Computed values

With PBEsol, we obtain for Ti2CoPtSi2 in R3m (using the Ti2CoNiSi2 cell parameters) a bulk modulus of 230 GPa.